First-principles data

MACE-MPA-0 (machine-learned potential) predicts that CaSO (Imm2) (remark: doubtful: it relaxed to a cell whose proportions differ from the given one's by over 8%) has a mixing enthalpy with respect to Immm CaO2 and Immm CaS2 of -143.6 meV atom⁻¹.